five-coordinate site of α-AlF$_3$(01$\bar{1}$2), ligand transfer F* + HCl → Cl* + HF, which hands Cl to a top Al atom (originally bonded to 5 F), in-plane supercell area: 1.92 nm2
functional: r²SCAN+rVV10
remark: the ligand ends on another atom
Cl-Al distance in the product between the atoms that were meant to bond: 3.81 Å